## 3C-SiC (space group F-43m), Mg on Si's site, 3C polytype, charge -1, spin 1/2, about C3v symmetry, nucleus: Si with 4 C at 1.88 to 1.89 Å, 3.38 Å from the atom with the most spin, mean of 3 alike
DFT-HSE06 results
remark: the isotropic part lacks core polarization
weakest principal silicon-29 hyperfine coupling: 2.61 MHz
²⁹Si principal hyperfine coupling constant (intermediate in magnitude): 3.53 MHz
largest-magnitude principal value of the ²⁹Si hyperfine tensor: 3.78 MHz

## diamond cubic Si (space group Fd-3m), Au on Si's site next to Ga on Si's site, charge +1, spin 1/2, about Cs symmetry, nucleus: Si with 3 Si at 2.33 to 2.37 Å and 1 Au at 2.44 Å, 4.09 Å from the atom with the most spin, mean of 2 alike
DFT-HSE06 results
remark: rough, as it's sensitive to the k-mesh; the isotropic part lacks core polarization
weakest principal silicon-29 hyperfine coupling: -6.04 MHz
²⁹Si principal hyperfine coupling constant (intermediate in magnitude): -7.35 MHz
largest-magnitude principal value of the ²⁹Si hyperfine tensor: -35.0 MHz